Simulation summary

Compound & Space group & System & Functional & Remark & Highest Γ-point phonon frequency [cm^-1] \\
\hline
MoGeO$_4$ & I$\bar{4}$m2 & at 6 GPa & AM05 & without LO-TO splitting & 740 \\